DFT results

We ran PBEsol on Cl₆CuK₂P (space group Fm-3m) and found that its lowest q = 0 optical phonon frequency ν_opt (minus sign if imaginary) is -29.25 cm^-1.

When CoCu₈Ni₃ (space group Pm-3m) is calculated with SevenNet-0 (machine-learned potential), the lowest q = 0 optical phonon frequency ν_opt (minus sign if imaginary) is -55.43 cm^-1.

When Ge₂Si₆TaW₃ (space group C2/m) is calculated with SevenNet-l3i5 (machine-learned potential), the lowest q = 0 optical phonon frequency ν_opt (minus sign if imaginary) is 77.97 cm^-1.

We ran PBEsol on HfO₆Pb₂Ti (space group Pmm2) (biaxially strained by -1% in the (001) plane) and found that its lowest q = 0 optical phonon frequency ν_opt (minus sign if imaginary) is 39.84 cm^-1.

When delafossite silver aluminate (space group R-3m) (under uniaxial strain of -3.6% in the [0001] direction, other dimensions fixed) is calculated with PET-OMat-S (machine-learned potential), the lowest q = 0 optical phonon frequency ν_opt (minus sign if imaginary) is 92.71 cm^-1.

When HZO (HfZrO₄) (space group P-4m2) (biaxially strained by +2.4% in the (001) plane) is calculated with MACE-MPA-0+D3(BJ) (machine-learned potential), the lowest q = 0 optical phonon frequency ν_opt (minus sign if imaginary) is -55.89 cm^-1.

We ran GFN1-xTB (tight binding) on Ge3Si (space group R3m) (-2.4% biaxial strain in the (11-20) plane) and found that its lowest q = 0 optical phonon frequency ν_opt (minus sign if imaginary) is 51.48 cm^-1.

We ran Stillinger-Weber (force field) on Cd₅S₃Se₃Zn (space group P3m1) and found that its lowest q = 0 optical phonon frequency ν_opt (minus sign if imaginary) is 39.37 cm^-1.

When a two-dimensional crystal of C₂CoN₂S₂ (in-plane uniaxial ε = +3%, ⊥ shortest lattice translation) is calculated with PBE, the lowest q = 0 optical phonon frequency ν_opt (minus sign if imaginary) is 21.64 cm^-1.

We ran LDA on Pb₂Se₃Sn (space group Immm) and found that its lowest q = 0 optical phonon frequency ν_opt (minus sign if imaginary) is 37.54 cm^-1.

When F₄InNa (space group R-3m) is calculated with LDA, the lowest q = 0 optical phonon frequency ν_opt (minus sign if imaginary) is 120.8 cm^-1.

We ran PET-OMat-S (machine-learned potential) on GaAlN2 (space group P3m1) (+1% biaxial strain in the (0001) plane) and found that its lowest q = 0 optical phonon frequency ν_opt (minus sign if imaginary) is 185.2 cm^-1.